Simulation summary

compound  system  functional  remark  result
amorphous Ga-Zn oxide (Ga:Zn = 1:1)  Zn atom (bonded to 4 O; 2.42 Å from the defect) at interstitial H (charge +1; as a hydroxyl; nearest metals Zn at 2.4 Å, Zn at 2.4 Å, Zn at 2.6 Å, Ga at 2.7 Å and Zn at 2.7 Å)  HSE06 on r2SCAN geometries  such values missed their lab check; a learned potential made the glass; includes a lasting rearrangement of the glass  quadrupole coupling C_Q of ⁶⁷Zn 15.7 MHz
amorphous In-Ga-Zn oxide (In:Ga:Zn = 5:1:3)  O atom (bonded to 1 In and 3 Zn; 3.72 Å from the defect) at interstitial H (charge +1; as a hydroxyl; nearest metals Zn at 2.4 Å, Ga at 2.4 Å, In at 2.4 Å, In at 2.5 Å and Zn at 2.6 Å)  HSE06 on r2SCAN geometries  such values missed their lab check; a learned potential made the glass  quadrupole coupling C_Q of ¹⁷O 2.47 MHz